First-principles data

crystal  symmetry  theory  formation energy [eV/atom]  expt.
ZnSeO<sub>3</sub>  #61  LAK  -1.27  ZnSeO3 (phase not stated): formation enthalpy = -155.9 kcal/mol (298 K)
Sr2CuO2Cl2  I4/mmm  r2SCAN+D4  -2.42  -
chalcopyrite CdSiAs2  I-42d  HSE06  -0.19  formation enthalpy = -74.5 kJ/mol
CrB-type ZrPt  -  HSE06  -1.25  formation enthalpy = -190 kJ/mol, or -0.99 eV/atom